1. reaction Rh(CH2CHCHCH2)(Cp)* → Rh(Cp)* + CH2CHCHCH2* on Rh(211) precovered with 7.9 NH per nm², surface cell area 1.78 nm²: harmonic transition-state theory on r²SCAN+rVV10//rev-vdW-DF2 (remark: the same calculation in rev-vdW-DF2 missed its lab check on clean surfaces' barriers; the slab's lower magnetic state isn't used; may be too fast, as any rise to the separated fragments isn't counted) log10 of the forward rate coefficient in s⁻¹ at 200 °C 8.2, log10 of the forward rate coefficient in s⁻¹ at 300 °C 8.9, log10 of the forward rate coefficient in s⁻¹ at 400 °C 9.3, log10 of the reactive sticking probability at 300 °C, assuming no blocking by the layer 0.0
2. AP-bilayer AlSe of the GaSe type in AbbA BaaB stacking, sites labeled bottom to top, uppercase for anions and lowercase for cations: HSE06 on r²SCAN+rVV10 geometries (remark: not checked against measurements) theoretical E<sub>gap</sub> 2.29 eV
3. amorphous SiO2 with 4.1 F per nm², ligand transfer F* + SiHCl(CH3)2 → H* + SiFCl(CH3)2, which hands H to a top Si atom (originally bonded to 3 O and 1 F), 1.45 nm² cell: r²SCAN+rVV10 (remark: one patch of a glass that a learned potential made; the surface is metastable, as it has a lower form) ΔZPE of activation from the adsorbed state -0.01 eV, ZPE correction to the transition-state energy (vs. separated reactants) 0.03 eV, zero-point energy correction to the pre-reaction adsorption energy 0.03 eV, zero-point vibrational energy correction to the overall reaction energy, separated reactants to separated products 0.01 eV
4. (0001) slab in vacuum with 7 cation layers cleaved from bulk wurtzite ZnO (space group P6_3mc), 2×2 cell, with 2 × (OH⁻ added on the positive face and H⁺ added on the negative face), doped with 1 Ga for Zn and 1 N for O per 36 Å² cell, dopants in the middle layers: r²SCAN+rVV10 (remark: not checked against measurements) shortest gallium–nitrogen distance 1.86 Å, average change in host bond vectors far from the dopant sites 0.01 Å